DFT results

hybrid DFT (HSE06) predicts that fergusonite PrNbO4 has an E_f of -3.22 eV/atom.

DFT (r2SCAN) predicts that Y2RuO6 in P21/c has an E_f of -2.55 eV/atom.

r²SCAN+rVV10 gives TaSbO4 in Pnna an E_f of -2.47 eV/atom.

DFT (r2SCAN) predicts that Sr2NiSi in R3m has an E_f of -0.38 eV/atom.

DFT (r2SCAN) predicts that G-phase Ta6Co16Si7 has an E_f of -0.48 eV/atom.

r²SCAN+rVV10 gives Ni6SbTe2 in I-4m2 an E_f of -0.07 eV/atom.

DFT (r2SCAN) predicts that CaTa4O11 in P6322 has an E_f of -3.22 eV/atom.

DFT (r2SCAN) gives Ba2In7Ge in P4mm an E_f of -0.48 eV/atom.

r²SCAN+rVV10 gives AgCdGaTe3 in Cm an E_f of -0.35 eV/atom.

r²SCAN+rVV10 predicts that HfSb2 in Pnnm (no spin) has an E_f of -0.50 eV/atom.

DFT (r2SCAN) gives TbNiSb2 in P4/nmm an E_f of -0.77 eV/atom.

r²SCAN+rVV10 predicts that Be4Te3Se in P-43m has an E_f of -0.55 eV/atom.

DFT (r2SCAN) predicts that TaNb2B4 in Immm has an E_f of -0.82 eV/atom.

r²SCAN+rVV10 predicts that Ta12MoO33 in C2 has an E_f of -3.04 eV/atom.

DFT (r2SCAN) predicts that Pr2SbO2 in I4/mmm has an E_f of -2.83 eV/atom.

DFT (r2SCAN) predicts that Th3CoPd2 in Cmcm (NM calculation) has an E_f of -0.56 eV/atom.